{"compound": "gas-phase reaction TaH(NMe2)4 → Ta(NMe2)3 + HNMe2", "method": "PBE0-D3(BJ)", "magnitude of the imaginary frequency at the transition state [cm⁻¹]": 856, "dTS(Ta-H), breaking bond [Å]": 1.948, "dTS(Ta-N), breaking bond [Å]": 2.160, "RTS(N-H) for bond formation [Å]": 1.219}
{"compound": "gas-phase reaction SiH3Me + HF → SiH3F + CH4", "method": "PBE0-D3(BJ)", "magnitude of the imaginary frequency at the transition state [cm⁻¹]": 995, "dTS(F-H), breaking bond [Å]": 1.222, "dTS(Si-C), breaking bond [Å]": 2.122, "RTS(C-H) for bond formation [Å]": 1.312, "RTS(Si-F) for bond formation [Å]": 1.957}